Computed values

When SiNF [R-3m] is calculated with r2SCAN+D4, the ΔH_f is -2.1 eV atom⁻¹. When ZrO2: monoclinic ZrO2 with 2 O, 1 Si and 1 H added, and 1 Zr removed, in charge state −1, structure 5a9272 is calculated with PBEsol, the total energy change from the initial state is -1.38 eV. When hexagonal Zr3Nb2GaSi3 [P63/mcm, no. 193] is calculated with r2SCAN meta-GGA, the ΔH_f is -0.8 eV atom⁻¹. We ran r2SCAN+rVV10 on tetragonal Cs2ZnO2 [I4/mmm, no. 139] and found that its mass per unit volume is 4.64 g/cm3, its decomposition energy ΔE_d (compound minus competing phases) is 49 meV per atom and its cohesive energy is 3.23 eV atom⁻¹.